Q: What does DFT (PBE) give for Zn3Cd2S4Se (space group Cm, monoclinic)?
A: The formation energy from the elements is -0.73 eV atom⁻¹.

Q: What does SevenNet-0+D3(BJ) (machine-learned potential) give for BiSbTe3 (space group Cm, monoclinic)?
A: The formation energy from the elements is -0.20 eV atom⁻¹.

Task: estimate the rev-vdW-DF2 result for TaMoO4 (space group Pm, monoclinic).
Answer: formation energy from the elements -2.28 eV atom⁻¹

Task: estimate the DFT (PBE) result for Na3Li2ReO6 (space group C2, monoclinic) (remark: doubtful: it includes the strain energy of another functional's geometry).
Answer: formation energy from the elements -1.81 eV atom⁻¹

Task: estimate the DFT (PBE) result for Pb3Cd2Te5 (space group C2/m, monoclinic).
Answer: formation energy from the elements -0.36 eV atom⁻¹

Q: What does DFT-LDA give for Ga2Te2S (space group Cc) (remark: doubtful: it includes the strain energy of another functional's geometry)?
A: The formation energy from the elements is -0.37 eV atom⁻¹.

Q: What does DFT (PBE) give for Pd4Sb4Te3Se (space group R3) (remark: doubtful: it includes the strain energy of another functional's geometry)?
A: The formation energy from the elements is -0.32 eV atom⁻¹.

Q: What does DFT (PBEsol) give for ScGaZnO4 (space group R3m, rhombohedral)?
A: The formation energy from the elements is -2.40 eV atom⁻¹.